Task: estimate the RPBE//rev-vdW-DF2 result for HfH(cyclo[CCHCHCHCH])Cp adsorbed on Hf/N-terminated HfN(100) (remark: the same calculation in rev-vdW-DF2 missed its lab check).
Answer: formation energy (against Hf(s), CH4(g) and H2(g)) 10.67 eV

Task: estimate the DD-PBE0 on HSE06 geometries result for a pair made of Mg on the Hf site and N on the O site in monoclinic HfO2 [P21/c] (charge 0, spin 1/2, on the O site with 3 Hf at a mean 2.08 Å, about C1 symmetry).
Answer: net spin on all the Hf atoms 0.00 electrons, net spin on all the Mg atoms 0.01 electrons, net spin on all the N atoms 0.70 electrons and net spin on all the O atoms 0.28 electrons

Task: estimate the binary-encounter-Bethe (BEB) theory on G0W0 levels//ωB97X-D3(BJ) result for gaseous SiClBr2I (name: dibromochloroiodosilane) (remark: not checked against measurements).
Answer: total electron-impact ionization cross section at 12 eV 0.898 Å², total electron-impact ionization cross section at 15 eV 4.08 Å², total electron-impact ionization cross section at 20 eV 9.24 Å², total electron-impact ionization cross section at 30 eV 15.5 Å², total electron-impact ionization cross section at 50 eV 19.5 Å² and total electron-impact ionization cross section at 70 eV 19.6 Å²

Q: What does RPBE//r2SCAN+rVV10 give for the etch step (*Ge)GeF3 + HF(g) + H2O(g) → *GeH + GeF4(g) + H2O(g) (HF breaking the last Ge-Ge back bond, with H2O as the proton's relay; once the site has reacted with 2 HF) on H-terminated Ge(111) (one H per surface Ge atom) (1.25 nm² cell) (remark: not checked against measurements)?
A: The co-adsorption energy of both molecules before reaction (negative if bound) is -0.33 eV and the reaction energy (from the separated reactants to the separated products, at the best site found) is -0.22 eV.